MgScPt (P31m), Pd-for-Pt substitution (next to 6 Mg and 3 Sc), 1-in-18 replacement; r2SCAN+SOC; density of states within about 0.4 eV of the Fermi level 0.696 states/eV per atom
Zr<sub>4</sub>NbNi<sub>5</sub>Sn<sub>5</sub> (R3m), Al-for-Sn substitution (site 5 of 5), 1-in-15 replacement; r2SCAN; density of states within about 0.4 eV of the Fermi level 0.247 states/eV per atom
LiMgPtSb (F-43m), neutral Mg-on-Li antisite defect, 32-site supercell; PBEsol; density of states within about 0.4 eV of the Fermi level 0.244 states/eV per atom
Ti4O5 (I4/m), S substituting for O (5-fold site), 1 in 20; r2SCAN+D3(BJ); density of states within about 0.4 eV of the Fermi level 0.454 states/eV per atom
D022 TaAl<sub>3</sub>, Zr-for-Ta substitution, doped with 20% zirconium; OFR2; density of states within about 0.4 eV of the Fermi level 0.222 states/eV per atom
Ba2Au3Sn4Ge (P-4m2), neutral Sn-on-Au antisite (5-fold site), 30-atom cell; PBEsol; density of states within about 0.4 eV of the Fermi level 0.339 states/eV per atom
Ca<sub>5</sub>Pd<sub>2</sub> (P-1), Zr-for-Ca substitution (4-fold site), 1-in-20 replacement; HSE06; density of states within about 0.4 eV of the Fermi level 0.572 states/eV per atom
ScPdSn (P-62c); HSE03 (remark: doubtful); density of states within about 0.4 eV of the Fermi level 0.353 states/eV per atom
Pd6CuBi (P4/mmm); BLYP; density of states within about 0.4 eV of the Fermi level 0.874 states/eV per atom
Y6ZnTe2 (P-62m); HSE12; density of states within about 0.4 eV of the Fermi level 0.825 states/eV per atom
GeSi<sub>3</sub>C<sub>3</sub>Sn (P1), N-for-C substitution (site 6 of 6), 1-in-12 replacement; LDA; density of states within about 0.4 eV of the Fermi level 0.157 states/eV per atom
LiBa<sub>3</sub>Nb<sub>2</sub>O<sub>9</sub> (P-3m1), neutral Li-on-Ba antisite defect (site 1 of 2), 45-site supercell; BEEF-vdW; density of states within about 0.4 eV of the Fermi level 0.705 states/eV per atom
Mg4Rh7As6 (Im-3m); OFR2; density of states within about 0.4 eV of the Fermi level 0.353 states/eV per atom
MgCu<sub>4</sub>Bi (F-43m), Sn-for-Bi substitution, doped with 25% tin; PBEsol; density of states within about 0.4 eV of the Fermi level 0.296 states/eV per atom
ScAg<sub>8</sub> (I4/mmm), neutral Ag vacancy (next to 11 Ag and 1 Sc), 27-site supercell; r2SCAN+SOC; density of states within about 0.4 eV of the Fermi level 0.462 states/eV per atom
Nb<sub>3</sub>S<sub>4</sub> (P-3m1), Zr-for-Nb substitution (site 1 of 2), 1-in-12 replacement; HSE06+D3(BJ); density of states within about 0.4 eV of the Fermi level 0.187 states/eV per atom
CoNi<sub>3</sub>CuAl<sub>5</sub> (P4mm), Zn-for-Ni substitution (site 1 of 3), 1-in-12 replacement; PBEsol; density of states within about 0.4 eV of the Fermi level 0.382 states/eV per atom; spin polarisation near the Fermi level 2.80 %; largest spin moment on one atom 0.449 μB
Ti2Pd3In (P-3m1), Zn substituting for Pd (next to 1 In, 6 Pd and 7 Ti), 1 in 18; HSE06; density of states within about 0.4 eV of the Fermi level 0.548 states/eV per atom
YCu4Ga8 (C2/m); PBEsol; density of states within about 0.4 eV of the Fermi level 0.287 states/eV per atom
ScCu<sub>2</sub>Zn<sub>10</sub> (P-1), neutral Zn vacancy (12-fold site), 26-site supercell; HSE06; density of states within about 0.4 eV of the Fermi level 0.320 states/eV per atom
In<sub>3</sub>Ga<sub>3</sub>P<sub>4</sub>Sb<sub>2</sub> (P1), neutral Sb interstitial, 36-site supercell; PBEsol; density of states within about 0.4 eV of the Fermi level 0.151 states/eV per atom
Hf<sub>2</sub>AlGe<sub>4</sub> (P-4m2), Nb-for-Hf substitution, 1-in-8 replacement; PBEsol; density of states within about 0.4 eV of the Fermi level 0.261 states/eV per atom
C54 TiSi<sub>2</sub> (Fddd), K-for-Ti substitution, doped with 25% potassium; WC; density of states within about 0.4 eV of the Fermi level 0.486 states/eV per atom
Hf<sub>5</sub>NbAl<sub>2</sub>C<sub>4</sub> (P3m1); rSCAN; density of states within about 0.4 eV of the Fermi level 0.258 states/eV per atom
RuNi<sub>3</sub>Si<sub>4</sub> (R3); r2SCAN; density of states within about 0.4 eV of the Fermi level 0.285 states/eV per atom
Pd3Ge (I4/mcm), neutral Ge vacancy, 32-atom cell; r2SCAN; density of states within about 0.4 eV of the Fermi level 0.524 states/eV per atom
LuCuCoAsP (C222<sub>1</sub>); PBEsol; density of states within about 0.4 eV of the Fermi level 0.374 states/eV per atom; energy of mixing from LuCuCoP2 and LuCuCoAs2 in the I-4m2 structure 7.663 meV/atom
CsCl-type RuSi, Mn-for-Ru substitution, 1-in-16 replacement; r2SCAN; density of states within about 0.4 eV of the Fermi level 0.134 states/eV per atom
RuCo<sub>2</sub>NiAl<sub>4</sub> (P4/mmm); HSE06; density of states within about 0.4 eV of the Fermi level 0.236 states/eV per atom; spin polarisation near the Fermi level 6.52 %; largest spin moment on one atom 1.317 μB
D019 Fe<sub>3</sub>Ga, Pt-for-Fe substitution, doped with 16.7% platinum; WC; density of states within about 0.4 eV of the Fermi level 0.703 states/eV per atom; spin polarisation near the Fermi level -36.57 %; net spin moment of the cell 11.7 μB; largest spin moment on one atom 2.417 μB
Si7C4Ge3 (P1), neutral Li interstitial, 28-atom cell; r2SCAN+SOC; density of states within about 0.4 eV of the Fermi level 0.117 states/eV per atom
Ti<sub>2</sub>NbIn (P4/mmm), neutral In-on-Nb antisite defect, 32-site supercell; r2SCAN; density of states within about 0.4 eV of the Fermi level 0.936 states/eV per atom